compound & space group & system & theory & remark & result \\
\hline
low-density amorphous InGaZnO$_{4}$ (5.53 g/cm³) & - & 10 non-hydroxyl O atoms (those within 4 Å of the defect) at interstitial H (charge -1; as a hydroxyl; nearest metals Zn at 2.4 Å, Ga at 2.5 Å, In at 2.5 Å, In at 2.8 Å and Ga at 3.2 Å) & r2SCAN meta-GGA & not checked against measurements; a learned potential made the glass; metals trap two of the electrons, and in HSE06 such forms are almost never as stable as charge +1; includes a lasting rearrangement of the glass; without the cell's charged background, about 0.2 eV higher per unit of positive charge & site-averaged initial-state O 1s CLBE shift relative to the same sites without the defect -0.11 eV \\
the reaction CCHCH2CO* + O* → CCHCHCO* + OH* on Ru(0001) & - & - & rev-vdW-DF2 & - & d$_{TS}$(C-H), breaking bond 1.43 angstrom; H-O separation at the saddle point for the nascent bond 1.23 angstrom; ν‡ (magnitude of the imaginary frequency, fixed slab) 1515 cm⁻¹; total net Bader charge of the adsorbed species in the TS geometry -1.61 e; ZPE correction to E$_{a}$,fwd -0.16 eV \\
Zr(NEtMe)4 adsorbed on α-cristobalite SiO2(101) with 4.9 Si-CH3 per nm² & - & molecular adsorption, coverage 0.61 nm⁻² & r²SCAN+rVV10 & not checked against measurements & energy of adsorption, negative when adsorption is favorable -0.64 eV \\
amorphous In-Ga-Zn oxide (In:Ga:Zn = 2:1:2) & - & Zn atom (bonded to 4 O; 2.25 Å from the defect) at an O vacancy holding one H (charge -1; as H on metal; the missing O was bonded to 3 In and 1 Ga; nearest metals Ga at 1.6 Å, In at 2.2 Å, In at 2.4 Å, In at 2.5 Å and Ga at 3.4 Å) & HSE06 on r²SCAN geometries & such values missed their lab check; a learned potential made the glass; the structure isn't a minimum in HSE06; it may ionize in a larger cell; metals trap two of the electrons, and in HSE06 such forms are almost never as stable as charge +1 & ⁶⁷Zn C_Q 29.2 MHz \\
cyclo-CH(CH$_{2}$CH$_{3}$)CH$_{2}$CH$_{2}$CH$_{2}$CH$_{2}$CH$_{2}$ adsorption structure on Mo(110) & - & - & rev-vdW-DF2 & - & maximum C-C bond length within the adsorbate 1.53 angstrom \\
bare m-HfO$_{2}$(001) in a rearranged geometry after 1:2 exchange of oxygen for fluorine at 5.7 O sites/nm² & - & reaction O(surface) + F2(g) → 2 F(surface) + 1/2 O2(g), 1.05 nm² surface cell & r²SCAN+rVV10 & not checked against measurements & ΔE$_{r}$ averaged over coverage from 0 to this value -5.64 eV \\
alpha-Si3N4 & P31c & Pd on Si's site, on the 6c site with 4 N neighbours at a mean 1.74 Å & HSE06 hybrid DFT & - & ZPL (h⁺ capture at q = -2) 3.24 eV; E$_{rel}$ (h⁺ capture at q = -2) 1.01 eV; mean phonon energy of the q → q + 1 hole-capture transition with q = -2 66 meV; classical barrier for nonradiative hole capture in charge state -2 1.22 eV; emission maximum assuming radiative hole capture by a center of charge -2 2.23 eV; PL band width W(300 K) for hole capture by the -2 state 0.66 eV \\
the reaction W(CH3)Br4* → WBr4* + CH3* on W(110) & - & - & harmonic transition-state theory on RPBE//rev-vdW-DF2 & the saddle has no imaginary mode on a rigid slab; a reactant or product has no intact minimum; further bonds break past the saddle & log10 of the backward rate constant in site⁻¹ s⁻¹ at 300 °C and unit coverages 5.9 \\
clean Si(001)-2×1, calculated in a cell of four dimers & - & reaction Ge2H6(g) → GeH3* + GeH3* (dissociative adsorption; the two halves go to facing atoms of two dimer rows) at whichever two nearby dimer atoms give the lowest path (bare Si and bare Si), 1.18 nm² surface cell & HSE06-D3(BJ)//r²SCAN+rVV10 & r2SCAN+rVV10 missed its lab check on barriers; a spin crossing wasn't calculated; a state with two lone dangling bonds may have a lower, spin-polarized form & activation barrier relative to the adsorbed state 0.57 eV; transition-state energy relative to the separated reactants -0.34 eV; overall reaction barrier, maximum energy rise from any state to a subsequent state 0.57 eV \\